Sr5In (Pnma, no. 62)
functional: r²SCAN
G-modulus: 9 GPa
modulus of elasticity: 21 GPa

Ti7MoN8 (Fm-3m, no. 225)
functional: r²SCAN
G-modulus: 191 GPa
modulus of elasticity: 474 GPa

(100)-oriented tetragonal Nb3Si surface
functional: r²SCAN
surface energy σ: 2.6 J/m²

Ca2Al2O5 (Pmna), element: O
functional: r2SCAN, initial state alone
average oxygen 1s XPS binding energy (initial-state estimate): 526.84 eV
maximum O 1s BE difference between sites (initial-state estimate): 0.87 eV

Nb32Ge15B (Cm, no. 8)
functional: r²SCAN
V/N: 17 Å³ per atom

(110)-oriented VMo2Si surface (P4_2/mmc, no. 131)
functional: RPBE
DFT (RPBE) adsorption energy for N*: -1.76 eV

Sc4Hf3N8 (I4/mmm, no. 139)
functional: r²SCAN
incompressibility: 211 GPa

ZnBeO2 (Pna21)
functional: HSE06
theoretical VBM–CBM gap: 4.8 eV